DFT results

We ran the Bethe-Salpeter equation for an X-ray absorption spectrum (on r2SCAN's bands) on BaAgSeF [P4/nmm] and found that its cross-section at the first peak of the F K edge by the Bethe-Salpeter equation is 0.85 Mb.

When Cs3Cd2F7 [I4/mmm] is calculated with the Bethe-Salpeter equation for an X-ray absorption spectrum (on r2SCAN's bands) (remark: at one of F's 3 sites), the cross-section at the first peak of the F K edge by the Bethe-Salpeter equation is 1.29 Mb.

We ran the Bethe-Salpeter equation for an X-ray absorption spectrum (on r2SCAN's bands) on SO2F2 [P4_12_12] and found that its cross-section at the first peak of the F K edge by the Bethe-Salpeter equation is 3.35 Mb.

When LaHf2F11 [Ibam] is calculated with the Bethe-Salpeter equation for an X-ray absorption spectrum (on r2SCAN's bands) (remark: at one of F's 4 sites), the cross-section at the first peak of the F K edge by the Bethe-Salpeter equation is 1.21 Mb.

When Cs2AgGaF6 [R-3m] is calculated with the Bethe-Salpeter equation for an X-ray absorption spectrum (on r2SCAN's bands) (remark: at one of F's 2 sites), the cross-section at the first peak of the F K edge by the Bethe-Salpeter equation is 0.77 Mb.

When La(CN2)F [Cmcm] is calculated with the Bethe-Salpeter equation for an X-ray absorption spectrum (on r2SCAN's bands), the cross-section at the first peak of the F K edge by the Bethe-Salpeter equation is 0.90 Mb.

We ran the Bethe-Salpeter equation for an X-ray absorption spectrum (on r2SCAN's bands) on SrCuSF [P4/nmm] and found that its cross-section at the first peak of the F K edge by the Bethe-Salpeter equation is 1.09 Mb.

We ran the Bethe-Salpeter equation for an X-ray absorption spectrum (on r2SCAN's bands) on B2F4 [P2_1/c] (remark: at one of F's 2 sites) and found that its cross-section at the first peak of the F K edge by the Bethe-Salpeter equation is 1.18 Mb.